When rock-salt lead monoselenide (110) (d$_{slab}$ = 8.8 Å) is calculated with rSCAN (remark: doubtful: it includes the strain energy of another functional's geometry), the surface energy per unit area is 0.31 J/m2. We ran DFT-PBEsol on matlockite-type BaFCl (100) (space group #129) (d$_{slab}$ = 8.7 Å) and found that its surface energy per unit area is 0.44 J/m2. We ran MACE-MPA-0 (machine-learned potential) on Pd$_2$GaSb (100) (space group #31) (d$_{slab}$ = 5.6 Å) and found that its surface energy per unit area is 0.89 J/m2. We ran PET-MAD-S 1.6 (machine-learned potential) on the (110) surface of cubic BAs (space group F-43m) (5.1 Å film) and found that its surface energy per unit area is 1.60 J/m2.